formula, case, functional, remark, bond dissociation energy at 0 K [eV]
loss of NiPr2 from AsH2(NiPr2) to give AsH2 in the gas phase, -, PBE0-D3(BJ)//ωB97X-D3(BJ), not checked against measurements, 2.08
gas-phase dissociation WO2(NEt2)2 → WO(NEt2)2 + O, -, ωB97M-V//ωB97X-D3(BJ), not checked against measurements, 7.07
gas-phase dissociation SnEt4 → SnEt3 + C2H5, -, CCSD(T)//ωB97X-D3(BJ), not checked against measurements, 2.82
gas-phase dissociation HfCl3(OEt) → HfCl3 + OEt, -, CCSD(T)//ωB97X-D3(BJ), not checked against measurements; a structure keeps a stray imaginary mode, 5.47
the gas-phase dissociation NbPhF4 → NbPhF3 + F, -, r2SCAN-D4//ωB97X-D3(BJ), not checked against measurements, 5.56
the gas-phase dissociation MnCp(CO)2(N2) → MnCp(CO)2 + N2, -, B2GP-PLYP-D3(BJ)//ωB97X-D3(BJ), not checked against measurements; the double hybrid and the other functionals disagree; a ground state's spin is unsure; spin-contaminated, 1.88
gas-phase dissociation PMe2(OSiMe3) → PMe(OSiMe3) + CH3, -, CCSD(T)//ωB97X-D3(BJ), not checked against measurements, 3.07
gas-phase dissociation VCp(OH) → V(OH) + Cp, -, ωB97M-V//ωB97X-D3(BJ), not checked against measurements, 4.59
the gas-phase dissociation Fe(CO)3(N2) → Fe(CO)3 + N2, -, CCSD(T)//ωB97X-D3(BJ), not checked against measurements; some of this molecule's thresholds have a large triples correction; spin-contaminated, 0.80
gas-phase dissociation Rh(EtCp) → Rh + EtCp, -, CCSD(T)//ωB97X-D3(BJ), not checked against measurements; a ground state's spin is unsure; an atom's spin-orbit lowering may be too small, 3.28
the gas-phase dissociation VEtCl3 → VEtCl2 + Cl, -, CCSD(T)//ωB97X-D3(BJ), not checked against measurements; some of this molecule's thresholds have a large triples correction, 3.48
gas-phase dissociation CoCp(py) → CoCp + pyridine, py: pyridine, B2GP-PLYP-D3(BJ)//ωB97X-D3(BJ), not checked against measurements, 1.59